Calculated properties

Bi3InSe8Sn2 (C2/m, #12) by r2SCAN+rVV10 with HSE06 band edges => p-type pinning level above the valence band edge 0.47 eV, depth of the n-type pinning level below EC -0.06 eV